Computed values

| crystal | symmetry | system | functional | remark | result |
|---|---|---|---|---|---|
| InNa | Pmmn | - | PBE+D3 | - | density of states within about 0.2 eV of the Fermi energy 0.368 states/eV per atom |
| GePd<sub>4</sub>Si | P-6m2 | - | PW91 | - | density of states within about 0.2 eV of the Fermi energy 0.510 states/eV per atom |
| MoTi | Cmmm | - | rSCAN | - | density of states within about 0.2 eV of the Fermi energy 1.107 states/eV per atom; Fermi-surface average of v<sub>F</sub> 4.663 10⁵ m/s |
| Ni<sub>2</sub>B (dinickel boride) | I4/mcm | on the lattice of Fe2B | DFT-LDA | doubtful | density of states within about 0.2 eV of the Fermi energy 0.636 states/eV per atom |
| Al2CuSn | C2/m | at 0.5 GPa | GGA-PBEsol | - | density of states within about 0.2 eV of the Fermi energy 0.398 states/eV per atom; Fermi-surface average of v<sub>F</sub> 10.38 10⁵ m/s |
| tetragonal As<sub>2</sub>BaNi<sub>2</sub> | - | +1.5% uniaxial strain along [001] | GGA-PBE | - | density of states within about 0.2 eV of the Fermi energy 0.783 states/eV per atom |
| BrSbSn<sub>2</sub> | Amm2 | at 1.5 GPa | r²SCAN | - | density of states within about 0.2 eV of the Fermi energy 0.282 states/eV per atom; Fermi-surface average of v<sub>F</sub> 5.786 10⁵ m/s |
| CaCoMnP<sub>2</sub> | I-4m2 | - | GGA-PBEsol | - | density of states within about 0.2 eV of the Fermi energy 0.443 states/eV per atom |
| GePb3C3Sn | Pm | +2% biaxial strain in the (100) plane | GGA-PBE | - | density of states within about 0.2 eV of the Fermi energy 0.223 states/eV per atom; E<sub>strain</sub> 7.240 meV per atom; avg. in-plane stress (+ = tension) 2.525 GPa |
| CdI2-type hafnium(IV) telluride | - | - | LDA (VWN) | - | density of states within about 0.2 eV of the Fermi energy 0.288 states/eV per atom; Fermi-surface average of v<sub>F</sub> 4.274 10⁵ m/s |
| CCrNTi | R3m | - | GGA-PBEsol | not the ground state | density of states within about 0.2 eV of the Fermi energy 0.754 states/eV per atom; Fermi-surface average of v<sub>F</sub> 2.347 10⁵ m/s; spin polarisation of the electronic states near the Fermi level 42.49 %; largest single-site spin moment (m<sub>max</sub>) 1.607 μB; orientationally averaged unscreened plasma frequency 4.683 eV; ħω_p,ab 4.622 eV |
| HfN<sub>3</sub>NbTa | Imm2 | at 16 GPa | r2SCAN+rVV10 | - | density of states within about 0.2 eV of the Fermi energy 0.313 states/eV per atom |
| BaCuHfO<sub>4</sub> | I4mm | - | DFT-LDA | doubtful | density of states within about 0.2 eV of the Fermi energy 0.116 states/eV per atom |
| simple cubic arsenic | - | - | GGA-PBE | doubtful | density of states within about 0.2 eV of the Fermi energy 0.427 states/eV per atom |
| PtCu3Al6 | Pm | +1% uniaxial strain along [001] | DFT-LDA | - | density of states within about 0.2 eV of the Fermi energy 0.272 states/eV per atom |
| HgTe (mercury(II) telluride) | P6<sub>4</sub>22 | - | AM05 | doubtful | density of states within about 0.2 eV of the Fermi energy 0.043 states/eV per atom |